First-principles data

- amorphous Si3N4 with NH2 and NH site densities of 4.3 and 4.3 nm⁻², respectively, vs. amorphous SiO2 with an OH site density of 4.1 nm⁻², initial uptake of tricarbonyl(trimethylenemethane)ruthenium after the inhibitor (dimethylamino)trimethylsilane (100 Pa; a full layer wherever it stays), precursor partial pressure 10 Pa: transition-state theory on optB88-vdW//r2SCAN+rVV10 (no better than guessing on published processes) (remark: r2SCAN+rVV10 missed its lab check on sticking probabilities; first steps on ideal surfaces, not a film's selectivity; one patch of a glass that a learned potential made; the limits are for a further step that takes 1 s or no time; the reference surface relaxed to a lower form; the slab has a lower form; this approach missed its lab check on selectivity; uptake on SiO2 is rough) lower end of the estimated range of log10 of the Si3N4 versus SiO2 uptake-rate ratio at 150 °C 20.1, lower end of the estimated range of log10 of the Si3N4 versus SiO2 uptake-rate ratio at 250 °C 15.1, log10(r_Si3N4/r_SiO2) upper bound (150 °C) 29.5, log10(r_Si3N4/r_SiO2) upper bound (250 °C) 25.1